Computed values

[PET-MAD-S 1.6 (machine-learned potential)] CsTlPb2Cl6 (R3): arithmetic mean of the Voigt and Reuss shear moduli = 5.13 GPa, isotropic Young's modulus in the Voigt–Reuss–Hill (VRH) scheme = 14.19 GPa, C11 = 32.05 GPa, C12 = 22.00 GPa, C13 = 16.47 GPa, C33 = 20.10 GPa
[DFT-LDA] Y3AlN (Pm-3m), on the lattice of Sc3AlN: density of states within about 0.2 eV of the Fermi energy = 0.321 states/eV per atom
[AM05] AlGaB2Sb4 (Pmm2), +3% biaxial strain in the (001) plane, other dimensions held: energy difference ΔE with respect to the unstrained lattice = 19.00 meV/atom, avg. in-plane stress (+ = tension) = 4.144 GPa
[PBE0] Fr2PIBr4 (I4mm): arithmetic mean of the Voigt and Reuss shear moduli = 4.53 GPa, isotropic Young's modulus in the Voigt–Reuss–Hill (VRH) scheme = 11.46 GPa, C11 = 14.00 GPa, C12 = 4.34 GPa, C13 = 5.99 GPa, C33 = 12.76 GPa
[hybrid DFT (HSE06)] rubidium gold bromide Rb2AuBr (R-3m), on the lattice of Rb2AuCl: calculated energy gap = 3.27 eV
[SevenNet-0 (machine-learned potential)] Sn2Si3Ge3 (Pm), -1% uniaxial strain along [001] (remark: without LO-TO splitting): highest-frequency Γ mode without LO–TO splitting = 342 cm-1
[DFT (r2SCAN)] potassium gold lithium sulfide K2AuLiS2 (C2/m): average distance from the Li site to its 2 nearest neighbors = 2.280 angstrom
[DFT (r2SCAN)] Ga2AgAsSe2 (I-4m2): hole effective mass (harmonic mean over directions) = 0.139 m_e